1. open-framework Si (Si24) (Cmcm), (001) surface, 6.4 Å film, hydrogen-capped: PBE electron affinity 3.81 eV
2. trigonal CdHg2Zn3Te6 (P3m1, #156), neutral V_Hg (site 1 of 2), 36-atom cell, μ_i = μ_i(pure element): LDA defect formation energy 0.99 eV
3. NiSi2 (Fm-3m), (110) surface, 7.6 Å film: PBE (remark: doubtful: it includes the strain energy of another functional's geometry) surface energy 1.13 J/m2
4. PdNiGeSi (Pmn21): PBE density of states within about 0.4 eV of the Fermi level 0.317 states/eV per atom
5. orthorhombic Ba2SrHf2TiO9 (Cmmm, #65): r²SCAN volume 13.7 Å³/atom
6. trigonal Ge (P-3m1, #164), neutral V_Ge, +1.5% biaxial (0001) strain, 36-atom supercell, elemental reference states: PBE (remark: doubtful: it includes the strain energy of another functional's geometry) defect formation energy 1.92 eV; vs observed: Ge (Fd-3m): vacancy formation energy = 2 eV (quenching)
7. B11 ZrAg (P4/nmm, #129), neutral V_Ag, 32-atom supercell: r²SCAN density of states within about 0.4 eV of the Fermi level 0.547 states/eV per atom
8. monoclinic Ge3Hf2SiN8 (C2, #5): LDA density 7.741 g/cm³, mean distance to the nearest neighbour 1.834 Å, lattice constant a 9.372 Å, lattice constant b 7.077 Å, lattice constant c 5.937 Å, β of the conventional cell 128.8 °